At the GGA-PBE level, an aluminum dopant on a germanium site (site 5 of 5) in Ge5Si7 in No. 156 (5% Al) (remark: doubtful: the moment doesn't fit the electron count, so bands are partly filled on this k-mesh) shows a calculated HOMO-LUMO gap of 0.000 eV.
At the GGA-PBEsol level, an indium dopant on a calcium site (10-fold site) in Ca3SiO in No. 74 (8.33% In) shows a calculated HOMO-LUMO gap of 0.000 eV.
At the DFT-LDA level, a chlorine dopant on a sulfur site in a sheet of molybdenum disulfide (12.5% Cl) shows a calculated HOMO-LUMO gap of 0.000 eV.
According to GGA-PBE, Sb substituting for Cd (site 4 of 5) in Cd5ZnTe6 in P3m1 (20% Sb) has a calculated HOMO-LUMO gap of 0.000 eV.
According to HSE, a boron dopant on a carbon site in LiC in No. 71 (1 in 16) has a calculated HOMO-LUMO gap of 2.194 eV, a cell spin magnetic moment of 1 μB and a highest spin moment of any atom of 0.375 μB.
According to DFT-LDA, Rb2ZnNiCl6 in No. 147 has a calculated HOMO-LUMO gap of 1.050 eV.
According to rev-vdW-DF2, ordered HfSiSe0.5S0.5 in No. 99 has a calculated HOMO-LUMO gap of 0.000 eV.
According to PBEsol0, neutral antisite phosphorus on the gallium sublattice in GaAl2PAs2 in No. 8 (36-atom cell) has a calculated HOMO-LUMO gap of 1.160 eV.
At the r²SCAN level, neutral hydrogen at an interstitial site in ordered In0.875Al0.125N in No. 111 (32-atom cell) shows a calculated HOMO-LUMO gap of 0.000 eV.
According to GGA-PBE, a carbon dopant on a nitrogen site (site 2 of 5) in YSc3AlN5 in No. 44 (20% C) has a calculated HOMO-LUMO gap of 0.000 eV.
According to AM05, a phosphorus dopant on a germanium site (site 3 of 5) in ordered Ge0.625Si0.375 in No. 8 (1 in 20) has a calculated HOMO-LUMO gap of 0.000 eV.
At the GGA-PBE level, S substituting for P in In4As3P in P-42m (under +1.6% of biaxial strain in the (001) plane, 1 in 4) shows a calculated HOMO-LUMO gap of 0.000 eV.
According to mBJ, a tin dopant on an indium site in InTaS2Se2 in No. 6 (1 in 4) has a calculated HOMO-LUMO gap of 0.000 eV.
According to DFT-LDA, neutral antisite tellurium on the lead sublattice (next to 2 Se and 4 Te) in Sn2Pb3Se4Te in No. 107 (30-atom cell) (remark: doubtful: the moment doesn't fit the electron count, so bands are partly filled on this k-mesh) has a calculated HOMO-LUMO gap of 0.000 eV.
According to WC, ordered Sc0.5Ga0.5N in No. 74 has a calculated HOMO-LUMO gap of 0.050 eV.
At the PBE0 level, Mn substituting for Zn in ZnSb2O4 in P42/mbc (1 in 4) shows a calculated HOMO-LUMO gap of 3.164 eV, a cell spin magnetic moment of 5 μB and a highest spin moment of any atom of 4.553 μB.